Calculated properties

rev-vdW-DF2 run on CCHCHCHCCHC on the (211) surface of rhodium finished: shortest interfacial C–Rh bond, adsorbate C to surface Rh = 1.98 Å, longest C-C bond length in the adsorbate = 1.46 Å